Simulation summary

## Ti2Co3Ni2Al3 (P4mm), +4.5% uniaxial strain along [100], other dimensions held
CHGNet 0.3.0 (machine-learned potential) results
strain energy per atom: 12.91 meV per atom
uniaxial stress (tension positive): 7.181 GPa

## CrNi4 (I4/m)
rMS-RPBEl results
density of electronic states g(E) within roughly 0.2 eV on either side of the Fermi level: 1.209 states/eV per atom